Simulation summary

| Compound | Space group | Theory | Electronic density of states near the Fermi level (within about 0.4 eV) [states/eV per atom] |
|---|---|---|---|
| Zn<sub>5</sub>Ag<sub>7</sub>Sr | C2 | r2SCAN+SOC | 0.325 |